With r2SCAN, we obtain for a dilute Mg solute in Cu3Al [Pmmn, #59] (remark: it replaces Al) a dissolution energy at saturation of 0.27 eV and a ΔV on adding the solute of 3.1 Å³ per solute atom.
Calculations on the (101) surface of Bi2In4S9 [P21/m] (ending in Bi over S, from the bulk band edges) with r2SCAN+rVV10 yield a conduction band minimum below the vacuum level of 3.38 eV.
Calculations on a random alloy of AgGa0.125In0.875Se2 [I-42d, #122] with HSE06 yield a theoretical E_g^SOC of 0.94 eV and a theoretical E_g bowing factor of 0.14 eV.
With HSE06, we obtain for Co on Be's site in BeO [P42/mnm] a (2-/3-) triple acceptor level above the valence band of 8.98 eV and a (2-/3-) triple acceptor level below the conduction band of 0.15 eV.
Calculations on Mo substituting for vanadium in Cu6NbVTe8 [P-42m, #111] (growth conditions most conducive to defect formation) with r2SCAN+rVV10 with HSE06 band edges (remark: further charges may be stable) yield a defect formation energy with E_F halfway between the VBM and CBM of 0.32 eV.
With r2SCAN with HSE06 band edges, we obtain for an O interstitial in β-B2O3 (growth conditions most conducive to defect formation) a defect formation energy with E_F halfway between the VBM and CBM of 3.00 eV.
Calculations on a Se interstitial in Y2MgSe4 [Fd-3m, #227] with HSE06 yield a (2+/+) double donor level above the valence band of 0.10 eV, a (2+/+) double donor level below the conduction band of 2.07 eV, a (+/0) donor level above the valence band of 0.38 eV and a (+/0) donor level below the conduction band of 1.79 eV.
With r2SCAN, we obtain for the (10-11) surface of AlB2-type YB2 [P6/mmm] (ending in B over Y) a Δz of surface B (positive away from the slab center) of -0.31 Å.
With r2SCAN, we obtain for the Li–In complex (Li_i–In_Ga) in β-Ga2O3 a binding energy E_b ((In_Ga-Li_i)^+ from In_Ga^0 + Li_i^+, positive means attraction) of 0.09 eV.
Calculations on P substituting for Si in Ba2ZnSi2O7 [C2/c, #15] (growth conditions most conducive to defect formation) with r2SCAN with HSE06 band edges yield an E_f(q = +1, E_F = E_VBM) of -2.87 eV and an E_f(q = -1, E_F = E_VBM) of 7.30 eV.
Calculations on a (001)-oriented Sc3C4 surface [P4/mnc, #128] (top layer C, then Sc5C4) with r2SCAN yield a work function of 4.17 eV.
Calculations on O substituting for Se in As2Se3 [C2/m, #12] (4i site at (0.27, 0, 0.33), under the growth conditions most favorable for the defect) with r2SCAN+rVV10 with HSE06 band edges yield an E_f(q = +1, E_F = E_VBM) of 1.69 eV, an E_f(q = 0, E_F = E_VBM) of 0.80 eV, an E_f(q = -1, E_F = E_VBM) of 1.89 eV and an E_f(q = -2, E_F = E_VBM) of 2.20 eV.
With HSE06, we obtain for S migration by the vacancy mechanism in GaAs (zinc-blende, on As's site, paired with a vacancy of As, charge +2) (remark: The guest and the vacancy have formal charges of one sign, so they may repel, and be kept together only by the definition; this method missed its lab check) an E_m (3D) of 2.33 eV.
Calculations on the (110) surface of Cd4TeSeS2 [I-42m] (ending in Cd over 2 S, from the bulk band edges) with r2SCAN+rVV10 yield a conduction band minimum below the vacuum level of 4.70 eV.
Calculations on a Mg vacancy in Mg2AsN3 [Cmc2_1, #36] with r2SCAN with HSE06 band edges (remark: further charges may be stable) yield a FWHM at 300 K of the luminescence from electron capture by a centre of charge -1 of 0.60 eV.
With r2SCAN+rVV10 with HSE06 band edges, we obtain for Dy substituting for Ag in BaAgTeF [P4/nmm, #129] (growth conditions most conducive to defect formation) an E_f(q = +2, E_F = E_VBM) of 1.32 eV, an E_f(q = +1, E_F = E_VBM) of 2.94 eV, an E_f(q = 0, E_F = E_VBM) of 4.65 eV, an E_f(q = -1, E_F = E_VBM) of 6.83 eV, an E_f(q = -2, E_F = E_VBM) of 9.31 eV and an E_f(q = -3, E_F = E_VBM) of 12.03 eV.
With r2SCAN, we obtain for the (001) surface of CaBiO(PO4) [P-1, #2] (top layer O, then Bi) a specific surface energy of 0.92 J/m^2.
Calculations on antisite Ta on the Li sublattice in LiTa3O8 [C2/c, #15] (growth conditions most conducive to defect formation) with r2SCAN with HSE06 band edges (remark: further charges may be stable) yield an E_f(q = +4, E_F = E_VBM) of -15.24 eV, an E_f(q = +3, E_F = E_VBM) of -11.14 eV and an E_f(q = +2, E_F = E_VBM) of -6.95 eV.
With r2SCAN, we obtain for SrMn7O12 [Im-3] a cell volume per atom of 10.1 A^3/atom.
With r2SCAN with HSE06 band edges, we obtain for Mn substituting for Zr in Ca2ZrTiSi2O10 [P-1, #2] (remark: further charges may be stable) a 300 K emission peak width (FWHM) for capture of a VBM hole by the -1 charge state of 0.73 eV.
With r2SCAN, we obtain for the Li–Y complex (Li_i–Y_Hf) in monoclinic HfO2 (remark: some electrons of Y_Hf–Li_i(-2) may be the host's own) a (0/2-) transition level above the valence band of 4.79 eV.
Calculations on monoclinic Y2MoO6 with r2SCAN yield an energy above the convex hull of 0.0 meV per atom, a cohesive energy per atom of 6.64 eV atom⁻¹ and a theoretical density of 5.35 g/cm3.
Calculations on the H–H complex (H_i–H_i) in cuprite (Cu2O) with HSE06 (remark: shallow levels aren't counted) yield a maximum stable charge of 1 e.
Calculations on B on Si's site next to interstitial F in alpha-quartz SiO2 [P3221] with HSE06 (remark: B_Si–F_i(0) can rearrange into a lower defect; B_Si–F_i can rearrange into a lower defect; F_i can rearrange into a lower defect) yield a binding energy E_b ((B_Si-F_i)^0 from B_Si^0 + F_i^0, positive means attraction) of 2.62 eV.